triclinic CH₂O₂F₂·HF [#2]; the Bethe-Salpeter equation for an X-ray absorption spectrum (on r2SCAN's bands); BSE absorption cross-section at the first C K-edge peak: 14.4 Mb
hexagonal Si₂CN₄ [#176], element: C; the Bethe-Salpeter equation for an X-ray absorption spectrum (on r2SCAN's bands); BSE absorption cross-section at the first C K-edge peak: 5.80 Mb